| Formula | Space group | System | Method | Remark | Result | measured |
|---|---|---|---|---|---|---|
| titanium monoxide | P-6m2, No. 187 | - | r²SCAN | doubtful | mean density of states in a window of roughly ±0.2 eV centred on EF 0.023 states/eV per atom | - |
| nickel antimonide | P63/mmc, No. 194 | constrained to the NiAs lattice | r²SCAN | - | mean density of states in a window of roughly ±0.2 eV centred on EF 0.271 states/eV per atom; ⟨vF⟩ 10.17 10⁵ m/s; largest local spin magnetic moment μ_spin 0.000 Bohr magnetons | - |
| rock salt titanium monocarbide | Fm-3m, No. 225 | - | WC | - | mean density of states in a window of roughly ±0.2 eV centred on EF 0.147 states/eV per atom | - |
| TiWIrAl | F-43m, No. 216 | - | DFT-LDA | - | mean density of states in a window of roughly ±0.2 eV centred on EF 0.989 states/eV per atom; ⟨vF⟩ 3.382 10⁵ m/s | - |
| technetium | Fm-3m, No. 225 | - | GGA-PBEsol | - | mean density of states in a window of roughly ±0.2 eV centred on EF 1.081 states/eV per atom; ⟨vF⟩ 6.963 10⁵ m/s; G_VRH 147.0 GPa; E_VRH 383.1 GPa; c11 471.5 GPa; c12 250.4 GPa | Tc (hcp, P63/mmc): shear modulus = 122 GPa (polycrystal, 298 K), Young's modulus = 322 GPa (polycrystal, 298 K) |
| Li2AgAl | F-43m | on the lattice of Li2AgIn | WC | - | mean density of states in a window of roughly ±0.2 eV centred on EF 0.349 states/eV per atom; ⟨vF⟩ 9.600 10⁵ m/s | - |
| Hf2Au | I4/mmm, No. 139 | - | PBE+rVV10L | - | mean density of states in a window of roughly ±0.2 eV centred on EF 0.360 states/eV per atom; ⟨vF⟩ 4.889 10⁵ m/s | - |
| fluorite-type AuGa2 | - | -1.5% [001] uniaxial strain | GGA-PBEsol | - | mean density of states in a window of roughly ±0.2 eV centred on EF 0.307 states/eV per atom; ⟨vF⟩ 11.13 10⁵ m/s; ħω_p (directional average) 7.653 eV; ħω_p,ab 7.712 eV; Drude plasma energy ħω_p along the c axis 7.532 eV; direction-averaged ρλ 10.25 10⁻¹⁶ Ω m² | - |
| WGeV | I4mm, No. 107 | - | r²SCAN | - | mean density of states in a window of roughly ±0.2 eV centred on EF 0.883 states/eV per atom; ⟨vF⟩ 3.716 10⁵ m/s; G_VRH 79.93 GPa; E_VRH 213.9 GPa; c11 306.9 GPa; c12 166.9 GPa | - |
| Cu3Au-type PdCu3 | - | +0.8% biaxial strain parallel to (001) | GGA-PBEsol | - | mean density of states in a window of roughly ±0.2 eV centred on EF 0.381 states/eV per atom; ħω_p (directional average) 6.942 eV; ħω_p,ab 6.878 eV; Drude plasma energy ħω_p along the c axis 7.069 eV; direction-averaged ρλ 8.103 10⁻¹⁶ Ω m²; basal-plane ρλ 8.166 10⁻¹⁶ Ω m² | - |
| bcc tantalum metal | - | -0.75% biaxial strain parallel to (001) | optB88-vdW | - | mean density of states in a window of roughly ±0.2 eV centred on EF 1.358 states/eV per atom; ⟨vF⟩ 5.918 10⁵ m/s; total energy per atom referenced to zero strain 1.408 meV atom⁻¹; ⟨σ∥⟩ (tension positive) -1.709 GPa | - |
| TiNbC2 | R-3m | - | DFT-LDA | - | mean density of states in a window of roughly ±0.2 eV centred on EF 0.323 states/eV per atom; ⟨vF⟩ 6.068 10⁵ m/s | - |
| niobium gallium carbide MAX phase | - | - | GGA-PBE | - | mean density of states in a window of roughly ±0.2 eV centred on EF 0.446 states/eV per atom | - |
| InGaPSb | P4mm, No. 99 | constrained to the InGaAsSb lattice | GGA-PBEsol | - | mean density of states in a window of roughly ±0.2 eV centred on EF 0.384 states/eV per atom; ⟨vF⟩ 7.784 10⁵ m/s | - |
| NbSiC | P4/nmm, No. 129 | - | GGA-PBEsol | - | mean density of states in a window of roughly ±0.2 eV centred on EF 0.457 states/eV per atom | - |
| LaAuSb2 | P4/nmm | - | GGA-PBE | doubtful: the k-mesh, or the interpolation on it, may be too coarse | mean density of states in a window of roughly ±0.2 eV centred on EF 0.320 states/eV per atom | - |